Calculated properties

1. Cl_i in a-In-Ga-Zn-O (In:Ga:Zn = 3:1:1): HISS (remark: a learned potential made the glass; not checked against measurements; a lower hop is often missed; one hop doesn't show how mobile it is) SD of the lowest hop barrier over sites, Cl hopping at charge -1 0.64 eV
2. In-Ga-Zn oxide (amorphous, 5:1:3 metal atomic ratio), O atom (bonded to 2 In and 1 Zn; 3.90 Å from the defect) at an O vacancy (charge 0; the missing O was bonded to 1 In, 1 Ga and 1 Zn; nearest metals Ga at 1.4 Å, Zn at 1.6 Å, In at 2.1 Å, Zn at 3.3 Å and Zn at 3.4 Å): r²SCAN (remark: not checked against measurements; a learned potential made the glass; with the core hole its sign may differ) initial-state O 1s core-level shift (CLS) from the mean O binding energy in the defect-free film -0.08 eV, O 1s binding energy shift in the initial-state approximation, relative to the same atom without the defect -0.01 eV
3. β-Si3N4(0001) with 6.0 NH2 and 6.0 NH per nm², band of the antisymmetric N-H stretch of NH2 bonded to Si (one mode per cell) at the reacting site after the step Ru(chd)(CO)3 → Ru(chd)(CO)2* + CO (chd = 1,3-cyclohexadiene), 1.5 nm² cell: GGA-PBEsol (remark: not checked against measurements; the product may have lower forms) infrared intensity per cell for polarization perpendicular to the surface 0.7 km/mol
4. adsorbate-free Ru(10-10), recoil ejection of Ru from the surface, outermost Ru with 8 Ru–Ru bonds to the surface, kicked 25° from the outward normal at a random open azimuth, 0.92 nm² cell, 0 K: r²SCAN average Ru-Ru bond length to the surface before the kick 2.63 Å, Bader partial charge on the recoil ruthenium atom before it is kicked -0.05 e, avg. Bader charge (bonded Ru neighbors, pre-kick) -0.01 e
5. chlorinated monoclinic HfO2(-111), with 2.3 terminal Cl and 6.9 bridging Cl per nm², surface Hf atom (bonded to 4 O and 3 Cl, and to F of the adsorbate; 2.0 Å below the adsorbate-free surface's top heavy atom) beside reacted HF (split into F (on Hf) and H (on Cl)), coverage 0.76 per nm²: r²SCAN ΔSCF on r²SCAN+rVV10 geometries (remark: its lab check passed, but had no case like this; its calibration, in a metal, may not carry over; other products may be lower; less sure for a transition metal in a compound) Hf 4f7/2 binding energy (referenced to the vacuum level of the adsorbate-free surface, calibrated to one measured line) 23.53 eV
6. gaseous TiCp2Cl2, name: dichlorobis(cyclopentadienyl)titanium: binary-encounter-Bethe (BEB) theory on G0W0 levels//ωB97X-D3(BJ) (remark: not checked against measurements) electron-impact total ionization cross section (TICS) at 70 eV 35.1 Å², electron-impact total ionization cross section (TICS) at 100 eV 33.8 Å², electron-impact total ionization cross section (TICS) at 200 eV 26.5 Å², electron-impact total ionization cross section (TICS) at 500 eV 15.4 Å², electron-impact total ionization cross section (TICS) at 1000 eV 9.29 Å²
7. one Sc_Si substitutional defect at 5.1 Å depth under the C49-TiSi2(021) surface with Si termination, setting with a < c < b: r²SCAN+rVV10 on rescaled rev-vdW-DF2 geometries (remark: the same calculation in rev-vdW-DF2 missed its lab check on pure metals; the real surface would probably be partly covered by its own adatoms) substitution energy E_sub (Sc on the Si site, elemental solid reference states) 1.43 eV
8. polar Pca2₁ phase of Hf0.25Zr0.75O2 with 6.25 cat.% Al and compensating vacancies on 1.56% of O sites, unstressed, one Zr23Hf7Al2O63 SQS, uniform polarization inversion, SA-type oxygen displacement across the cation planes, Pbcm structure on the path: HSE06 on r²SCAN+rVV10 geometries theoretical electronic band gap (at the transition state) 4.92 eV
9. polar orthorhombic (Pca21) HfO2 with Lu on 6.25% of the cation sites and compensating vacancies on 1.56% of the O sites, (111) film at +2% biaxial strain, one quasi-random Hf30Lu2O63 cell, single domain, axis 1 the long one and 3 along the polarization as counted from fluorite: r²SCAN (remark: not checked against measurements) C44 81 GPa, C55 53 GPa, C66 101 GPa
10. the reaction SiH2I2* → SiH2I* + I* on Ni/Si-terminated NiSi(111) precovered with 2.6 PF3 per nm², 1.16 nm² cell: harmonic transition-state theory on r²SCAN+rVV10//rev-vdW-DF2 (remark: the same calculation in rev-vdW-DF2 missed its lab check on clean surfaces' barriers; the layer rearranges into a higher form than its reference, and a lower one may exist) log10 of the reverse rate coefficient in s⁻¹ per surface site at 300 °C, for unit coverages of the reacting species -7.5
11. α-cristobalite SiO2(101) with 4.9 single silanols per nm², reaction O-H* + O-SiH3* → (O)2SiH2* + H2 (later ligand exchange; following O-H* + SiH3(NiPr2) → O-SiH3* + HNiPr2; the grafted Si is bonded to one O of the surface), 1.63 nm² cell: transition-state theory on HSE06-D3(BJ)//r²SCAN+rVV10 with a ωB97M-V cluster correction (remark: r2SCAN+rVV10 missed its lab check on barriers) log10 of the first-order rate constant for barrier crossing in 1/s at 100 °C -12.2, log10 of the first-order rate constant for barrier crossing in 1/s at 200 °C -7.3, log10 of the first-order rate constant for barrier crossing in 1/s at 300 °C -4.0, log10 of the first-order rate constant for barrier crossing in 1/s at 400 °C -1.8
12. amorphous oxide of Ga and Zn in the atomic ratio 2:1, Ga atom (with a share of the trapped electrons; neighbours O at 1.88 and 2.14 Å; H at 1.61 Å; nearest metal Zn at 2.46 Å; 1.19 Å from the defect) at an O vacancy with one H 2.2 Å away (charge -1; as H on metal; the missing O was bonded to 2 Ga and 1 Zn; the metals nearest to the vacant site are Ga at 1.2 Å, Zn at 1.9 Å, Ga at 2.4 Å, Ga at 2.7 Å and Zn at 3.1 Å): r²SCAN (remark: such values missed their lab check; a learned potential made the glass; metals trap two of the electrons; the sign means little, as η is near 1) ⁷¹Ga C_Q -41.8 MHz, ηQ 0.90
13. H2* + Cl* → HCl* + H* step on Al/Rh-terminated RhAl(110) bearing a Cl precoverage of 6.9 atoms per nm², in-plane cell area 1.01 nm²: r²SCAN+rVV10//rev-vdW-DF2 (remark: not checked against measurements; an adsorbed state may be short-lived) energy change of the surface reaction, each species adsorbed on its own 0.32 eV
14. W5Si3 (space group I4/mcm), W5Si3-type structure, in shear on (010) along [001], other stresses relaxed: r²SCAN ΔV/V0 at shear strain γ = 1.4% 0.0 %, ΔV/V0 at shear strain γ = 3.5% 0.1 %, ΔV/V0 at shear strain γ = 7% 0.3 %, ΔV/V0 at shear strain γ = 10.5% 0.6 %, ΔV/V0 at shear strain γ = 14% 1.0 %, ΔV/V0 at shear strain γ = 17.5% 1.5 %
15. In-Ga-Zn oxide (amorphous, 2:1:3 metal atomic ratio), O atom (bonded to 2 In, 1 Ga and 1 Zn; 3.15 Å from the defect) at an O vacancy (charge 0; the missing O was bonded to 2 In and 2 Zn; nearest metals In at 1.3 Å, Zn at 2.1 Å, In at 2.4 Å, Zn at 3.1 Å and Zn at 3.1 Å): HSE06 on r²SCAN geometries (remark: such values missed their lab check; a learned potential made the glass) ¹⁷O QCC (C_Q) -2.67 MHz
16. Si-I, Sn–Zn complex (Sn_Si–Zn_Si), most favourable atomic arrangement for each defect charge: DD-r²SCAN (remark: the spin is unsure) lowest principal elastic dipole moment at charge 0 (positive sign: defect expands the lattice) -3.3 eV, P2 (q = 0), elastic dipole tensor eigenvalue with P1 ≤ P2 ≤ P3 (positive for expansion) 12.9 eV, largest eigenvalue of the defect force-dipole tensor at charge 0 (positive when the defect expands the lattice) 12.9 eV